TiIr3B4 (No. 176) by DFT-r2SCAN → calculated E_gap with SO coupling 0.00 eV
ScZn2Al (No. 40) by DFT-r2SCAN → worst-axis ρ_0λ 16.1 ×10⁻¹⁶ Ω m²
Sc2MgZnGa2 (P-6m2) by DFT-r2SCAN → small-sphere absorption in water over the 400–700 nm range 16 μm²/μm³, small-sphere absorption in water over the 700–1350 nm range 5.7 μm²/μm³
Sr21In8Pb7 (Fm-3m) by DFT-r2SCAN → bulk modulus 30 GPa
Gd3Lu5O12 (No. 1) by DFT-HSE06 → calculated energy gap 5.14 eV
Tl2Ag2ZrSe4 (C2/m) by r2SCAN+rVV10 → occupation n_4p per Se atom 4.6, centre of gravity of the occupied Se 4p states with respect to the top of the valence band -2.81 eV
Ta12P7 (No. 174) by DFT-r2SCAN → 5d-projected local density of states at the Fermi level per eV per tantalum atom 0.40, 3p-projected local density of states at the Fermi level per eV per phosphorus atom 0.085
Sr4Ca3Zn2 (No. 12) by DFT-r2SCAN → ω_p 2.36 eV, root-mean-square Fermi velocity 3.48 ×10⁵ m/s, ρλ 33.7 ×10⁻¹⁶ Ω m², ω_p,min 2.03 eV, highest plasma frequency ω_p in any direction 2.60 eV, ρλ product along the best axis 29.7 ×10⁻¹⁶ Ω m²